First-principles data

PBEsol ΔSCF on r2SCAN+rVV10 geometries run on amorphous SiO2 with a surface Si-CH3 density of 4.1 nm⁻², surface O atom (bonded to 2 Si; 3.8 Å below the adsorbate-free surface's top heavy atom) beside reacted XeF2 (split into Xe (with no bond to the surface), CH3F (with CH3 from the slab, with no bond to the surface) and F (on Si)), coverage 0.69 per nm² (remark: its lab check passed, but had no case like this; one small patch, and a learned potential made the glass; other products may be lower) finished: core-level O 1s binding energy (from the vacuum level of the adsorbate-free surface, calibrated to one measured line) = 537.26 eV, core-level O 1s binding-energy shift (relative to the substrate's own line) = -0.05 eV